Simulation summary

gas-phase fragmentation of the BF2Br⁻ anion to Br⁻ and neutral BF2 / ωB97M-V//ωB97X-D3(BJ) (remark: not checked against measurements; the ion is at best metastable) / fragmentation energy at 0 K 1.15 eV
gas-phase dissociation InCpMe2⁻ (rearranged) → InMe2⁻ + Cp / ωB97M-V//ωB97X-D3(BJ) (remark: not checked against measurements) / fragmentation energy at 0 K 1.88 eV
the gas-phase dissociation GaH2F⁻ → GaH2⁻ + F / ωB97M-V//ωB97X-D3(BJ) (remark: not checked against measurements) / fragmentation energy at 0 K 4.92 eV
gas-phase dissociation Me2S2⁻ → CH3SS⁻ + CH3, parent molecule: dimethyl disulfide / ωB97M-V//ωB97X-D3(BJ) (remark: not checked against measurements) / fragmentation energy at 0 K 0.89 eV
gas-phase dissociation n-C3F7OCH3⁻ (in loosely held pieces) → n-C3F7⁻ + OCH3, parent molecule: heptafluoropropyl methyl ether / ωB97M-V//ωB97X-D3(BJ) (remark: not checked against measurements) / fragmentation energy at 0 K 2.95 eV
the gas-phase dissociation MgCl⁻ → Mg + Cl⁻ / ωB97M-V//ωB97X-D3(BJ) (remark: not checked against measurements) / fragmentation energy at 0 K 1.10 eV
gas-phase fragmentation of the H3PO4⁻ anion to H⁻ and neutral HOPO2OH, parent molecule: phosphoric acid / ωB97M-V//ωB97X-D3(BJ) (remark: not checked against measurements; the ion is at best metastable) / fragmentation energy at 0 K 3.92 eV
gas-phase reaction RhCl(PF3)2⁻ → RhCl(PF3)⁻ + PF3 / ωB97M-V//ωB97X-D3(BJ) (remark: not checked against measurements) / fragmentation energy at 0 K 1.40 eV
gas-phase dissociation W(CO)5(CNMe)⁺ → W(CO)4(CNMe)⁺ + CO, CNMe: methyl isocyanide / ωB97M-V//ωB97X-D3(BJ) (remark: not checked against measurements; far from the other functionals) / fragmentation energy at 0 K 1.70 eV
dissociation of gas-phase TiCl2(OH)⁺ into TiCl(OH)⁺ and Cl / ωB97M-V//ωB97X-D3(BJ) (remark: not checked against measurements) / fragmentation energy at 0 K 3.38 eV
gas-phase fragmentation of the RuBr3⁻ anion to Br⁻ and neutral RuBr2 / ωB97M-V//ωB97X-D3(BJ) (remark: not checked against measurements) / fragmentation energy at 0 K 2.49 eV
gas-phase fragmentation of the InHCl2⁻ anion to H⁻ and neutral InCl2 / ωB97M-V//ωB97X-D3(BJ) (remark: not checked against measurements) / fragmentation energy at 0 K 3.83 eV
gas-phase dissociation Si(SiMe3)Cl3⁻ → SiCl3⁻ + SiMe3 / ωB97M-V//ωB97X-D3(BJ) (remark: not checked against measurements) / fragmentation energy at 0 K 1.02 eV
gas-phase fragmentation of the CoHCl2⁻ anion to Cl⁻ and neutral CoHCl / ωB97M-V//ωB97X-D3(BJ) (remark: not checked against measurements) / fragmentation energy at 0 K 2.46 eV
gas-phase dissociation AlMe(O2CH)⁻ (rearranged) → Al(O2CH)⁻ (rearranged) + CH3 / ωB97M-V//ωB97X-D3(BJ) (remark: not checked against measurements) / fragmentation energy at 0 K 2.94 eV
NbO⁻ + Br dissociation channel of isolated NbOBr⁻ / ωB97M-V//ωB97X-D3(BJ) (remark: not checked against measurements) / fragmentation energy at 0 K 4.40 eV
gas-phase dissociation SiH2(tBu)⁺ → SiH2⁺ + tBu / ωB97M-V//ωB97X-D3(BJ) (remark: not checked against measurements) / fragmentation energy at 0 K 4.54 eV
gas-phase dissociation GaMeI2⁻ → GaMeI + I⁻ / ωB97M-V//ωB97X-D3(BJ) (remark: not checked against measurements) / fragmentation energy at 0 K 1.53 eV
unimolecular decomposition of the isolated C2H5Cl cation to CH2Cl + CH3⁺, parent molecule: chloroethane / ωB97M-V//ωB97X-D3(BJ) (remark: not checked against measurements) / fragmentation energy at 0 K 2.70 eV
the gas-phase dissociation Se(OH)2⁻ → Se(OH) + OH⁻ / ωB97M-V//ωB97X-D3(BJ) (remark: not checked against measurements) / fragmentation energy at 0 K 1.78 eV
gas-phase formation of Cl⁻ and CHFI from the loosely held adduct CHFClI⁻ / ωB97M-V//ωB97X-D3(BJ) (remark: not checked against measurements) / fragmentation energy at 0 K 1.20 eV
the gas-phase dissociation Rh(CO)3(NO)⁺ → Rh(CO)2(NO)⁺ + CO / ωB97M-V//ωB97X-D3(BJ) (remark: not checked against measurements; far from the other functionals; the double hybrid and the other functionals disagree) / fragmentation energy at 0 K 1.45 eV
gas-phase dissociation TaCl4(NHMe)⁺ → TaCl4 + NHMe⁺ (rearranged) / ωB97M-V//ωB97X-D3(BJ) (remark: not checked against measurements) / fragmentation energy at 0 K 0.41 eV
gas-phase dissociation AlH3(PMe3)⁻ (in loosely held pieces) → AlH2(PMe3)⁻ + H / ωB97M-V//ωB97X-D3(BJ) (remark: not checked against measurements; the ion is at best metastable; a dipole-bound anion wouldn't show in this basis) / fragmentation energy at 0 K 2.52 eV